## amorphous InGaZnO4 quenched at 3 K/ps, O atom (bonded to 1 In and 3 Zn at 1.98 to 2.14 Å), non-defective cell, melt-quench realization 1
HSE06 on r2SCAN geometries results
remark: such values missed their lab check; a learned potential made the glass
¹⁷O NMR quadrupolar coupling parameter C_Q: -1.54 MHz

## quartz (SiO2) (#154), N–As defect pair (N_O–As_Si), charge -1, spin 1/2, about C1 symmetry, nucleus: O with 1 Si at 1.60 Å and 1 As at 1.95 Å, 1.95 Å from the atom with the most spin
DD-PBE0 on HSE06 geometries results
remark: this charge is never the stable one
a_iso(¹⁷O): -119 MHz
¹⁷O anisotropic hfi parameter (A∥ − a)/2: -41.0 MHz
site spin magnetisation (Voronoi-cell integration): 0.236 electrons